First-principles data

Compound	Symmetry	Theory	Remark	Result
Sr4Sc4InGa3	I4mm, no. 107	PET-MAD-S 1.6 (machine-learned potential)	-	shear modulus (Hill average) 24.42 GPa; Young's modulus (Hill average) 62.00 GPa; highest zone-centre vibration of the computed cell 257.1 cm⁻¹; energy of mixing from SrScIn and SrScGa in the P4/nmm structure 11.18 meV/atom; Poisson's ratio (Hill average) 0.270; longitudinal speed of sound in a polycrystal 4.380 km/s
ZrPd	P4/nmm, no. 129	EAM (force field)	doubtful: it relaxed to a cell whose proportions differ from the given one's by over 8%	elastic constant C44 63.76 GPa; Poisson's ratio (Hill average) 0.409
VCu4	C2/m, no. 12	r2SCAN	not the ground state	net magnetic moment 0.00 μB/atom
Cd5STeSe3	P1, no. 1	WC	doubtful: it includes the strain energy of another functional's geometry	formation energy -0.53 eV/atom